| crystal | space group | method | volume per atom [Å^3/atom] |
|---|---|---|---|
| monoclinic Mn3Pt5 | P2/m, monoclinic | PET-OMat-S (machine-learned potential) | 15.1 |
| trigonal Hg6Se5Te | P-3m1, trigonal | r²SCAN | 24.5 |